Computed values

## Rb$_{2}$Zn$_{3}$SiP$_{4}$ (space group C222, No. 21)
r²SCAN results
electron effective mass: 0.29 m_e

## InPO4 (space group Pnma)
r²SCAN results
electron effective mass: 0.42 m_e